First-principles data

CoScLiSb in F$\bar{4}$3m
functional: DFT-r2SCAN
shear modulus: 74 GPa
Young's modulus: 182 GPa

Ru$_3$VSi$_2$ in P$\bar{3}$m1
functional: DFT-r2SCAN
shear modulus: 134 GPa
Young's modulus: 345 GPa

Mn$_2$Ge in P6$_3$/mmc
functional: DFT-r2SCAN
shear modulus: 44 GPa
Young's modulus: 114 GPa

Ni$_3$Si$_4$O$_{12}$ in P$\bar{1}$
functional: r²SCAN+U+rVV10
shear modulus: 38 GPa
Young's modulus: 92 GPa

Sn$_2$Nb$_2$Zr$_3$As in I4/m
functional: DFT-r2SCAN
shear modulus: 59 GPa
Young's modulus: 154 GPa

Mn$_4$BaAs$_2$Te$_2$ in I4/mmm
functional: r²SCAN+rVV10
shear modulus: 21 GPa
Young's modulus: 51 GPa

PbGeO$_4$ in P2/c
functional: DFT-r2SCAN
shear modulus: 76 GPa
Young's modulus: 199 GPa

zinc-blende MgTe
functional: r²SCAN+rVV10
shear modulus: 13 GPa
Young's modulus: 35 GPa

layered LiCrO2 in R-3m
functional: r²SCAN+U+rVV10
shear modulus: 91 GPa
Young's modulus: 225 GPa

Na2Hf4V3N9 in C2/m
functional: DFT-r2SCAN
shear modulus: 158 GPa
Young's modulus: 374 GPa

Cr6GaGe in Pm-3
functional: DFT-r2SCAN
shear modulus: 97 GPa
Young's modulus: 209 GPa

Cd$_4$Hg$_3$Te$_6$I$_2$ in Cm
functional: r²SCAN+rVV10
shear modulus: 10 GPa
Young's modulus: 26 GPa

Ti$_3$NiN$_4$ in P2$_1$/m
functional: DFT-r2SCAN
shear modulus: 78 GPa
Young's modulus: 212 GPa

ReN in Pm$\bar{3}$m
functional: DFT-r2SCAN
shear modulus: 198.7 GPa
Young's modulus: 511 GPa

TiFe$_2$O$_4$ in P2/c
functional: r²SCAN+U
shear modulus: 46 GPa
Young's modulus: 123 GPa

ordered ZnGeSb$_{0.25}$As$_{1.75}$ in F$\bar{4}$3m
functional: DFT-r2SCAN
shear modulus: 19 GPa
Young's modulus: 53 GPa

Cu$_2$Ni$_6$Co$_2$H$_5$ in P$\bar{3}$m1
functional: DFT-PBEsol
shear modulus: 82 GPa
Young's modulus: 218 GPa

Mn$_5$GeB$_2$ in I4/mcm
functional: DFT-r2SCAN
shear modulus: 111 GPa
Young's modulus: 257 GPa

Ba$_2$AsN$_3$ in Cmcm
functional: DFT-r2SCAN
shear modulus: 37 GPa
Young's modulus: 96 GPa

V$_5$LiO$_7$F in R3m
functional: r²SCAN+U
shear modulus: 60 GPa
Young's modulus: 158 GPa

Cd2PbAs2 in P-3m1
functional: r²SCAN+rVV10
shear modulus: 29 GPa
Young's modulus: 76 GPa

Ir$_3$Fe in P6$_3$/mmc
functional: DFT-r2SCAN
shear modulus: 137 GPa
Young's modulus: 358 GPa

TaLiSi$_2$N$_4$ in P6$_3$/mmc
functional: DFT-r2SCAN
shear modulus: 107.8 GPa
Young's modulus: 269 GPa

Th2TiWN6 in Fm-3m
functional: DFT-r2SCAN
shear modulus: 145 GPa
Young's modulus: 368 GPa

Sr3As4O12Cl2 in P-3
functional: r²SCAN+rVV10
shear modulus: 27 GPa
Young's modulus: 69 GPa

B5O3N3 in Ama2
functional: DFT-r2SCAN
shear modulus: 46 GPa
Young's modulus: 116 GPa

Ir3InB2 in P-62m
functional: DFT-r2SCAN
shear modulus: 96 GPa
Young's modulus: 257 GPa

Ge$_2$V$_3$S$_6$ in R$\bar{3}$
functional: DFT-r2SCAN
shear modulus: 44 GPa
Young's modulus: 107 GPa

LiNiMnRuO6 in R3
functional: r²SCAN+U
shear modulus: 81 GPa
Young's modulus: 206 GPa

Nb3Tc in Fm-3m
functional: DFT-r2SCAN
shear modulus: 64 GPa
Young's modulus: 175 GPa

Sr7Cu4Tc6O21 in P2/c
functional: r²SCAN+U
shear modulus: 59 GPa
Young's modulus: 156 GPa

Os$_2$MgO$_6$ in P4$_2$/mnm
functional: DFT-r2SCAN
shear modulus: 91 GPa